| crystal | space group | case | method | E$_{vac}$ − E$_{VBM}$ [eV] |
|---|---|---|---|---|
| GaBSb$_{2}$ (11-20) | R3m | 4.1 Å film | PBE | 5.02 |
| ordered Rb$_{0.5}$K$_{0.5}$Cl (110) | P4/mmm | 19.7 Å film | HSE06@PBE | 7.09 |
| germanium diselenide (110) | I-42d | 10.7 Å film | PBE | 6.12 |
| BiPO4 | Cmcm | (100) surface, 10.5 Å film | WC | 7.33 |
| Ga$_{2}$AlAs$_{3}$ (100) | Imm2 | 6.0 Å film | PBE+D3(BJ) | 5.05 |
| BiSbS3 | Cm | sheet, 2 layers | PBE+D3(BJ) | 5.94 |
| B3SbAs2 | Imm2 | (010) surface, 10.5 Å film | SCAN | 4.89 |
| In$_{6}$P$_{5}$As (010) | Cm | 18.8 Å film | PBE | 5.19 |